| Compound | Case | Theory | Remark | log10(k∞/s⁻¹) at 200 °C | log10(k∞/s⁻¹) at 300 °C | log10(k∞/s⁻¹) at 400 °C |
|---|---|---|---|---|---|---|
| the gas-phase reaction PH2(vinyl) → PH + C2H4 | - | transition-state theory on ωB97M-V//PBE0-D3(BJ) | not checked against measurements; spin-contaminated; the products need a change of spin | -11.3 | -7.0 | -3.9 |
| gas-phase reaction AlH2(hmds) → AlH + SiMe3(NHSiMe3) | hmds: bis(trimethylsilyl)amido | transition-state theory on CCSD(T)//PBE0-D3(BJ) | not checked against measurements | -19.0 | -13.3 | -9.3 |